Computed values

diffusion of the interstitial F along the Σ5 (310)[001] symmetric tilt grain boundary in θ-CuAl2 by RPBE (remark: not checked against measurements) => segregation energy of the defect from the CuAl2 lattice interior (negative = trapped at the boundary) -0.06 eV